{"compound": "HgGa2Se2", "space_group": "C2/m", "system": "(010) surface plane, 7.5 Å film", "method": "DFT (PBEsol)", "electron affinity [eV]": 4.0}